First-principles data

* BeGa2Te4 [I-4], +1% isotropic strain within the (001) plane: DFT-HSE06 computed band gap 1.67 eV
* PtAuSn6 [R-3]: DFT (LDA) computed band gap 0.00 eV